Calculated properties

crystal	symmetry	case	theory	result
Ag3Sr6Te14Tl	P6_3/mcm	-	HSE	theoretical energy gap 1.16 eV
MgS	P42/mnm	temperature: 300	r²SCAN	lattice thermal conductivity κL in the c direction at room temperature from the phonon BTE with the r2SCAN functional 25.97 W m-1 K-1
Ag2BeGeO4	I-4	-	phonons at Γ and the response to a field (r2SCAN)	relative permittivity εr (static, AMSET input) 10.4; effective polar optical phonon energy 47 meV
F3Li6NiO6V2	P-31m	-	r2SCAN+U	elastic shear modulus 70 GPa; E-modulus 174 GPa